Calculated properties

## Bi2FeAlO6 (space group #146), +1% biaxial strain in the (0001) plane
r2SCAN results
remark: not the ground state
strain perpendicular to the (0001) plane: -0.473 %

## aluminum nitride (AlN), -1% biaxial strain in the (0001) plane
PBE results
strain perpendicular to the (0001) plane: 0.537 %

## Ti4Pt3NiGe4 (space group #160), +1.5% biaxial strain in the (0001) plane
r2SCAN results
strain perpendicular to the (0001) plane: -1.051 %

## TaWMoS6 (space group #156), +0.75% biaxial strain in the (0001) plane
r2SCAN+D3(BJ) results
strain perpendicular to the (0001) plane: -0.316 %

## Ge3BiGaTe6 (space group #160), -2.4% biaxial strain in the (0001) plane
rev-vdW-DF2 results
strain perpendicular to the (0001) plane: 2.953 %

## VW2N3 (space group R32), +1.2% biaxial strain in the (0001) plane
LDA results
strain perpendicular to the (0001) plane: -0.646 %

## Li2TaNbO6 (space group #146), +1.2% biaxial strain in the (0001) plane
PBE results
strain perpendicular to the (0001) plane: -0.675 %

## Ge3SiO8 (space group #148), +2.4% biaxial strain in the (0001) plane
PBEsol results
strain perpendicular to the (0001) plane: -1.338 %

## InGaSSe (space group P-6m2), +1% biaxial strain in the (0001) plane
PBE+D3(BJ) results
strain perpendicular to the (0001) plane: -0.653 %

## beta-quartz silica, -2% biaxial strain in the (0001) plane
PBEsol results
strain perpendicular to the (0001) plane: 2.350 %

## KSrCO3F (space group P-6m2), -2% biaxial strain in the (0001) plane
PBE results
strain perpendicular to the (0001) plane: 0.811 %

## Hf5Al2C3 (space group #166), -2.4% biaxial strain in the (0001) plane
PBE results
strain perpendicular to the (0001) plane: 1.261 %

## W3MoS8 (space group #187), -1.5% biaxial strain in the (0001) plane
PBE+D3(BJ) results
strain perpendicular to the (0001) plane: 0.503 %

## MgI2O6 (space group #143), -0.8% biaxial strain in the (0001) plane
PBE+D3(BJ) results
strain perpendicular to the (0001) plane: 1.063 %

## ZnGeTi2O6 (space group R3), -3% biaxial strain in the (0001) plane
r2SCAN results
strain perpendicular to the (0001) plane: 5.816 %

## Al3As2Sb (space group #156), +1% biaxial strain in the (0001) plane
r2SCAN results
strain perpendicular to the (0001) plane: -0.419 %

## Ti3Co3Si2Ge (space group #174), -2% biaxial strain in the (0001) plane
PBE results
strain perpendicular to the (0001) plane: 1.931 %

## BaHfN2 (space group #160), -1.2% biaxial strain in the (0001) plane
PBEsol results
strain perpendicular to the (0001) plane: 0.624 %

## millerite (NiS) (space group R3m), +1% biaxial strain in the (0001) plane
PBEsol results
strain perpendicular to the (0001) plane: -0.759 %

## VTaCSi (space group #160), -1.2% biaxial strain in the (0001) plane
PBE results
strain perpendicular to the (0001) plane: 1.254 %

## rhombohedral Al4C3 (space group R-3m), +1.6% biaxial strain in the (0001) plane
PBE results
strain perpendicular to the (0001) plane: -0.461 %

## InGa5Al2Se8 (space group #156), +1.5% biaxial strain in the (0001) plane
PBE+D3(BJ) results
strain perpendicular to the (0001) plane: -0.930 %

## MgZnO2 (space group #156), +1% biaxial strain in the (0001) plane
PBEsol results
strain perpendicular to the (0001) plane: -1.211 %

## Hf2Ti2CN3 (space group #160), +2% biaxial strain in the (0001) plane
PBE results
strain perpendicular to the (0001) plane: -1.215 %

## MgTi4O8 (space group R-3m), +1.5% biaxial strain in the (0001) plane
PBEsol results
strain perpendicular to the (0001) plane: -1.100 %

## Ba4Nb2O9 (space group #176), +2.4% biaxial strain in the (0001) plane
PBEsol results
strain perpendicular to the (0001) plane: -2.706 %

## ferroelectric lithium tantalate, -0.5% biaxial strain in the (0001) plane
PBE results
strain perpendicular to the (0001) plane: 0.302 %

## In4GaAlAs6 (space group #156), +2.4% biaxial strain in the (0001) plane
LDA results
strain perpendicular to the (0001) plane: -1.499 %

## Pd4GeSi (space group P-6), -0.5% biaxial strain in the (0001) plane
PBEsol results
strain perpendicular to the (0001) plane: 0.865 %

## Hf3SnS8 (space group P-3m1), +2% biaxial strain in the (0001) plane
PBE+D3(BJ) results
strain perpendicular to the (0001) plane: -0.980 %

## GeBiGaTe4 (space group #160), -2% biaxial strain in the (0001) plane
rev-vdW-DF2 results
strain perpendicular to the (0001) plane: 2.324 %

## CdZnSSe (space group P3m1), +2% biaxial strain in the (0001) plane
PBE results
strain perpendicular to the (0001) plane: -1.313 %